DFT results

Ag2CaSe2 in No. 164
functional: HSE06
calculated bandgap energy: 1.48 eV

KNbO3 in Amm2, +1.2% biaxial strain in the (001) plane
functional: WC
calculated bandgap energy: 1.71 eV

BaLiSn in P63/mmc
functional: HSEsol+SOC
calculated bandgap energy: 0.00 eV

AlCl6Cs2Li in No. 225, at 1.5 GPa
functional: HSE06
calculated bandgap energy: 5.41 eV

CaClMgSb in No. 166, keeping the CaMgAsCl lattice
functional: rVV10
calculated bandgap energy: 1.36 eV

AgAsCs2 in No. 63, (001)-plane biaxial strain: +4.5%, cell clamped out of plane
functional: HSE06
calculated bandgap energy: 1.45 eV

BeHg2Te4Zn in No. 160, (10-10) in-plane biaxial strain of +2.4%
functional: B3PW91
calculated bandgap energy: 0.84 eV

Al4GaInP6 in No. 156, (0001)-plane biaxial strain: -3%, cell clamped out of plane
functional: HSE06
calculated bandgap energy: 1.42 eV

FeLiO6Sn2 in No. 146
functional: evGW0@r2SCAN
remark: not the ground state
calculated bandgap energy: 3.83 eV

CoNi2P6Si3 in No. 5
functional: HSE06
calculated bandgap energy: 0.00 eV

SrZn2As2 in P-3m1, on the lattice of SrZn2P2
functional: LDA
calculated bandgap energy: 0.48 eV

Ag2Ca in No. 74, (010) in-plane biaxial strain of +1.5%
functional: HSE06
calculated bandgap energy: 0.00 eV